Calculations on triclinic GaTaO4 (gallium tantalate) (P1) with SevenNet-l3i5 (machine-learned potential) yield a bulk modulus B0 of 168 GPa.

Calculations on Mn6ZnSn (Pm) with MACE-MPA-0 (machine-learned potential) (remark: doubtful) yield a bulk modulus B0 of 83 GPa.

With DFT (PBEsol), we obtain for tetragonal CuRuW2 (P4/mmm) a bulk modulus B0 of 292 GPa.

Calculations on trigonal Ga6NP5 (P3m1) with PET-OMat-S (machine-learned potential) yield a bulk modulus B0 of 81 GPa.